Within r²SCAN+rVV10, an N atom (bonded to 3 C, and to Mo of the surface; one of 2 alike) of intact adsorbed 1,3-dimethylimidazol-2-ylidene on bare Mo(110) (coverage 0.89 per nm²) is found to have a shortest bond length N-C of 1.45 Å, a longest bond length N-C of 1.46 Å, a bond length N-Mo (to the surface) of 2.11 Å and a height above the adsorbate-free surface's top heavy atom of 2.1 Å. An N atom (bonded to 2 C and Hf; one of 2 alike) of intact adsorbed Hf(NMe2)4 on (2×2)-O/Ru(0001) (0.25 ML, hcp hollow) (θ = 0.99 nm⁻²) was studied in r²SCAN+rVV10, where its shortest bond length N-C equals 1.45 Å, its longest bond length N-C equals 1.46 Å, its bond length N-Hf equals 2.06 Å and its height above the adsorbate-free surface's top heavy atom equals 2.5 Å. Within r²SCAN+rVV10, an N atom (bonded to 2 C and Si) of intact adsorbed SiH(NMe2)3 on clean Si(100)-p(2×2) with buckled dimers (θ = 0.85 nm⁻²) (remark: at best metastable, as a reacted form is lower) is found to have a shortest bond length N-C of 1.45 Å, a longest bond length N-C of 1.46 Å, a bond length N-Si of 1.70 Å and a height above the adsorbate-free surface's top heavy atom of 3.7 Å. Within r²SCAN+rVV10, an N atom (in C6H18HfN3; bonded to 2 C and Hf, and to Hf of the surface) of the adsorbed product of the step O-H* + Hf(NMe2)4 → O-Hf(NMe2)3* + HNMe2 on OH-terminated m-HfO$_{2}$(001) (7.6 bridging OH nm⁻²) (θ = 0.95 nm⁻²) (remark: the product may have lower forms) is found to have a shortest bond length N-C of 1.47 Å, a longest bond length N-C of 1.48 Å, a bond length N-Hf of 2.18 Å, a bond length N-Hf (to the surface) of 2.44 Å and a height above the adsorbate-free surface's top heavy atom of 1.3 Å. Within r²SCAN+rVV10, an N atom (bonded to 2 C and Ta, and to Zn of the surface) of intact adsorbed Ta(NMe2)5 on clean amorphous InGaZnO$_{4}$ surface (θ = 0.86 nm⁻²) (remark: one small patch, and a learned potential made the glass; partly dissociated, with a bond stretched by over 18%; at best metastable, as a reacted form is lower; a bond of the surface opens) is found to have a shortest bond length N-C of 1.47 Å, a longest bond length N-C of 1.48 Å, a bond length N-Ta of 2.42 Å, a bond length N-Zn (to the surface) of 1.99 Å and a height above the adsorbate-free surface's top heavy atom of 0.5 Å. An N atom (bonded to 3 C; one of 2 alike) of intact adsorbed 1,3-dimethylimidazol-2-ylidene on amorphous SiO2 with 4.1 OH per nm² (coverage 0.69 per nm²) was studied in r²SCAN+rVV10 (remark: one small patch, and a learned potential made the glass; the surface is metastable, as it has a lower form; at best metastable, as a reacted form is lower), where its shortest bond length N-C equals 1.34 Å, its longest bond length N-C equals 1.46 Å and its height above the adsorbate-free surface's top heavy atom equals 1.0 Å.